Computed values

DD-RSH-CAM, as a correction to r²SCAN run on Cs2ZrO3 (space group Cmcm), (100) surface finished: IP (DD-RSH-CAM) = 5.14 eV, electron affinity χ calculated with DD-RSH-CAM = -2.03 eV